Computed values

(010) Ti$_3$TaO$_8$ surface (P2), 2 O termination above Ti, from the bulk band edges | r2SCAN meta-GGA | electron affinity χ 3.99 eV
(011) Li$_2$Sn(OH)$_6$ surface (P2$_1$/c), a half layer of H termination above Li, from the bulk band edges | r2SCAN meta-GGA | electron affinity χ 1.80 eV
GaGeAsS (P3m1), (0001) surface, ending in As over Ge, from the bulk band edges | HSE06 hybrid DFT | electron affinity χ 4.00 eV
In3AlO6 (R-3), (11-20) surface, ending in half a plane of O over O and 2 In, from the bulk band edges | HSE06 hybrid DFT | electron affinity χ 3.97 eV